Computed values

Compound & Symmetry & Case & Theory & Remark & Result \\
\hline
SrPd5 & #191 & monocrystalline with (11-20) top facet, current flow along [0001], zero surface specularity & r²SCAN + a Boltzmann size-effect model & not checked against measurements; its bulk resistivity comes from a calculation that missed its lab check & thin-film resistivity at 295 K and 5 nm thickness 22.1 μΩ·cm; thin-film resistivity at 295 K and 10 nm thickness 19.6 μΩ·cm; thin-film resistivity at 295 K and 20 nm thickness 18.3 μΩ·cm \\
SnP & #107 & orientation-averaged, single crystal, diffuse surface scattering (p = 0) & RPBE + a Boltzmann size-effect model & not checked against measurements; its bulk resistivity comes from a calculation that missed its lab check & thin-film resistivity at 295 K and 5 nm thickness 70.0 μΩ·cm; thin-film resistivity at 295 K and 10 nm thickness 50.4 μΩ·cm; thin-film resistivity at 295 K and 20 nm thickness 39.8 μΩ·cm; thin-film resistivity at 295 K and 50 nm thickness 33.5 μΩ·cm \\
L12 Al3Sc & #221 & (110) surface orientation, in-plane transport direction orthogonal to [001], no grain boundaries, purely diffuse surface scattering & r²SCAN + a Boltzmann size-effect model & not checked against measurements; its bulk resistivity comes from a calculation that missed its lab check & thin-film resistivity at 295 K and 5 nm thickness 15.7 μΩ·cm; thin-film resistivity at 295 K and 10 nm thickness 11.3 μΩ·cm; thin-film resistivity at 295 K and 20 nm thickness 8.72 μΩ·cm \\
Li2PtGa & F-43m & (001) top surface, current along [110], single crystal with fully diffuse surfaces & r²SCAN + a Boltzmann size-effect model & not checked against measurements; its bulk resistivity comes from a calculation that missed its lab check & thin-film resistivity at 295 K and 5 nm thickness 18.6 μΩ·cm; thin-film resistivity at 295 K and 10 nm thickness 13.7 μΩ·cm; thin-film resistivity at 295 K and 20 nm thickness 11.0 μΩ·cm \\
purple plague (AuAl2) & #225 & monocrystalline with (110) top facet, current flow along [1-10], zero surface specularity & r²SCAN + a Boltzmann size-effect model & not checked against measurements; its bulk resistivity comes from a calculation that missed its lab check & thin-film resistivity at 295 K and 5 nm thickness 12.0 μΩ·cm; thin-film resistivity at 295 K and 10 nm thickness 9.43 μΩ·cm; thin-film resistivity at 295 K and 20 nm thickness 7.80 μΩ·cm \\
FeB-type HfSi & - & monocrystalline with (010) top facet, current flow along [001], zero surface specularity & r²SCAN + a Boltzmann size-effect model & not checked against measurements; its bulk resistivity comes from a calculation that missed its lab check & thin-film resistivity at 295 K and 5 nm thickness 48.0 μΩ·cm; thin-film resistivity at 295 K and 10 nm thickness 33.9 μΩ·cm; thin-film resistivity at 295 K and 20 nm thickness 26.1 μΩ·cm \\
V3B4 & #71 & monocrystalline with (101) top facet, current flow along [010], zero surface specularity & r²SCAN + a Boltzmann size-effect model & not checked against measurements; its bulk resistivity comes from a calculation that missed its lab check & thin-film resistivity at 295 K and 5 nm thickness 23.6 μΩ·cm; thin-film resistivity at 295 K and 10 nm thickness 17.5 μΩ·cm; thin-film resistivity at 295 K and 20 nm thickness 14.2 μΩ·cm \\
YMgCu4 & F-43m & averaged over orientations, single crystal with fully diffuse surfaces & r²SCAN + a Boltzmann size-effect model & not checked against measurements; its bulk resistivity comes from a calculation that missed its lab check & thin-film resistivity at 295 K and 5 nm thickness 26.3 μΩ·cm; thin-film resistivity at 295 K and 10 nm thickness 19.9 μΩ·cm; thin-film resistivity at 295 K and 20 nm thickness 16.5 μΩ·cm; thin-film resistivity at 295 K and 50 nm thickness 14.5 μΩ·cm \\